Calculated properties

ωB97X-D3(BJ) run on post-reactive complex for RhCl₃ + Ga(CH₃)₃ → Rh(CH₃)Cl₂ + Ga(CH₃)₂Cl (ligand exchange, gas phase), 2S+1 = 1 finished: Ga-Cl distance (bond that the reaction forms) = 2.18 Å, Ga-Cl Mayer bond order (bond that the reaction forms) = 0.90
ωB97X-D3(BJ) run on post-reactive complex for SnCl₄ + Ga(CH₃)₃ → Sn(CH₃)Cl₃ + Ga(CH₃)₂Cl (ligand exchange, gas phase), 2S+1 = 1 finished: Ga-Cl distance (bond that the reaction forms) = 2.27 Å, Ga-Cl Mayer bond order (bond that the reaction forms) = 0.70